We ran r2SCAN+rVV10//rev-vdW-DF2 on the elementary step N2H4* + O* → NH2NH* + OH* on Mo(110) (remark: the same calculation in rev-vdW-DF2 missed its lab check; the barrier may be too low, as DFT didn't follow the whole path) and found that its activation energy relative to the separately adsorbed reactants is 0.74 eV.

When monoclinic (P21/c) ZrO2 (clamped to the polar phase's (011) plane at +1% biaxial strain, in its own lowest orientation) is calculated with DFT-r2SCAN (remark: not checked against measurements), the tr(ε^S)/3 (static, relative) is 21.8, the static permittivity normal to the film (at fixed strain, with its long axis in the film's plane and its twofold axis at about 45° to the film's normal) is 24.2, the average high-frequency dielectric constant ε∞ is 4.91, the smallest principal value of εr^S (static) is 16.6, the second-largest principal static permittivity at constant strain is 24.2 and the ε_max^S (static, largest principal value) is 24.7.

When HfCl4 adsorbed on a full inhibitor layer of (dimethylamino)trimethylsilane (bound by SiMe3(NMe2) → SiC4H12N* + CH3*; 0.9 per nm²) on clean, unfunctionalized surface of amorphous Al2O3 (surface cell area 1.11 nm²) is calculated with ωB97M-V//r2SCAN+rVV10 (remark: not checked against measurements; includes a rearrangement of the surface; one patch of a glass that a learned potential made), the adsorption energy for molecular (undissociated) adsorption, negative if favourable is -2.76 eV.

We ran harmonic transition-state theory on optB88-vdW//rev-vdW-DF2 on the reaction Ru(dmbd)(CO)3* → Ru(dmbd)(CO)2* + CO* on Ru(0001) precovered with 7.5 H per nm² (1.59 nm² cell, dmbd: 2,3-dimethylbutadiene) (remark: the same calculation in rev-vdW-DF2 missed its lab check on clean surfaces' barriers; a ligand is bound by another atom than usual; may be too fast, as any rise to the separated fragments isn't counted) and found that its base-10 logarithm of the forward reaction rate constant in s⁻¹ at 200 °C is 11.9, its base-10 logarithm of the forward reaction rate constant in s⁻¹ at 300 °C is 12.3 and its base-10 logarithm of the forward reaction rate constant in s⁻¹ at 400 °C is 12.5.